clean (0001) surface of ruthenium, reaction Ru(tmm)(CO)3 → Ru(tmm)(CO)2* + CO* (Ru(tmm)(CO)3 = tricarbonyl(trimethylenemethane)ruthenium) at a full inhibitor layer of 1-octanethiol (bound by OctSH → C8H17S* + ½ H2; 5.7 per nm²), less one molecule per cell,, 1.57 nm² cell
functional: optB88-vdW//r²SCAN+rVV10
remark: not checked against measurements; the inhibitors move aside, over an unknown barrier; the reference layer relaxed to a lower form; the top may be a constrained point on the way into the layer
ETS relative to the separated reactants: 0.71 eV
ΔETS, inhibited minus uninhibited surface, each at its best site: 3.86 eV

clean (110) surface of tungsten, reaction MoO2Br2 → MoO2Br* + Br* at a full inhibitor layer of (dimethylamino)trimethylsilane (bound by SiMe3(NMe2) → SiC5H14N* + ½ H2; 2.0 per nm²), less one molecule per cell,, 1.48 nm² cell
functional: rev-vdW-DF2//r²SCAN+rVV10
remark: not checked against measurements
ETS relative to the separated reactants: -4.74 eV
ΔETS, inhibited minus uninhibited surface, each at its best site: 0.29 eV
reaction energy to the adsorbed products, relative to the separated reactants: -5.07 eV

silicon (100)-(2×1) surface in which every dimer carries one NH2 group and one hydrogen atom (NH2 always on the same side of the row), reaction N-H* + MoO2Cl2 → N-MoOCl2(OH)* at a full inhibitor layer of butanethiol (bound by BuSH + NH2* → C4H9S* + NH3; 3.4 per nm²), less one molecule per cell,, 1.18 nm² cell
functional: optB88-vdW//r²SCAN+rVV10
remark: not checked against measurements
ETS relative to the separated reactants: 0.44 eV
energy barrier with respect to the adsorbed state: 1.70 eV
ΔETS, inhibited minus uninhibited surface, each at its best site: 1.18 eV
reaction energy to the adsorbed products, relative to the separated reactants: -0.68 eV

hydroxylated wurtzite ZnO(0001), with 5.6 bridging OH per nm², reaction Ru(tmm)(CO)3 → RuC7H6O3* (in which the surface's O-H bond parts; Ru(tmm)(CO)3 = tricarbonyl(trimethylenemethane)ruthenium) at a full inhibitor layer of (dimethylamino)trimethylsilane (bound by SiMe3(NMe2) + H* → SiC3H9* + C2H7N; 2.8 per nm²), 1.44 nm² cell
functional: rev-vdW-DF2//r²SCAN+rVV10
remark: not checked against measurements; the polar slab has an unscreened field
ETS relative to the separated reactants: 1.61 eV
energy barrier with respect to the adsorbed state: 1.94 eV
reaction energy to the adsorbed products, relative to the separated reactants: 1.28 eV

amorphous SiO2 with 4.1 OH per nm², reaction Ru(tmm)(CO)3 → Ru(tmm)(CO)2* + CO (Ru(tmm)(CO)3 = tricarbonyl(trimethylenemethane)ruthenium) at a full inhibitor layer of (dimethylamino)dimethyl(octyl)silane (bound by SiMe2(nOct)(NMe2) + H* → SiC10H23* + C2H7N; 2.8 per nm²), less one molecule per cell,, 1.45 nm² cell
functional: rev-vdW-DF2//r²SCAN+rVV10
remark: not checked against measurements; an unconfirmed saddle; one patch of a glass that a learned potential made; the reference layer relaxed to a lower form; the slab has a lower form
ETS relative to the separated reactants: 1.30 eV
energy barrier with respect to the adsorbed state: 1.92 eV
ΔETS, inhibited minus uninhibited surface, each at its best site: 0.21 eV

hexagonal La2O3(0001) surface with a hydroxyl density of 10.0 OH/nm², reaction Ru(tmm)(CO)3 → Ru(tmm)(CO)2* + CO (Ru(tmm)(CO)3 = tricarbonyl(trimethylenemethane)ruthenium) at a full inhibitor layer of aniline (bound by aniline + OH* → C6H6N* + H2O; 3.3 per nm²), 1.20 nm² cell
functional: rev-vdW-DF2//r²SCAN+rVV10
remark: not checked against measurements; from a constrained structure, not a true saddle; the slab has a lower form; the surface has many forms, and lower ones may exist
ETS relative to the separated reactants: 3.28 eV
energy barrier with respect to the adsorbed state: 3.91 eV
ΔETS, inhibited minus uninhibited surface, each at its best site: 2.27 eV

bare TiN(100), reaction [CH3O]* + Mo(CO)6 → [CH3O]Mo(CO)5* + CO at a full inhibitor layer of trimethoxy(propyl)silane (bound by Si(nPr)(OMe)3 → SiC5H13O2* + CH3O*; 1.7 per nm²), 1.78 nm² cell
functional: optB88-vdW//r²SCAN+rVV10
remark: not checked against measurements; an unconfirmed saddle
ETS relative to the separated reactants: 0.43 eV
energy barrier with respect to the adsorbed state: 1.14 eV

clean (111) surface of copper, reaction Si(NCO)4 → Si(NCO)3* + NCO* at a full inhibitor layer of aniline (bound by aniline → C6H6N* + ½ H2; 5.4 per nm²), less one molecule per cell,, 1.48 nm² cell
functional: rev-vdW-DF2//r²SCAN+rVV10
remark: not checked against measurements; a higher saddle may lie on the way; a surface atom is drawn up, over an unknown barrier; an unconfirmed saddle
ETS relative to the separated reactants: 2.39 eV
energy barrier with respect to the adsorbed state: 2.80 eV
ΔETS, inhibited minus uninhibited surface, each at its best site: 1.80 eV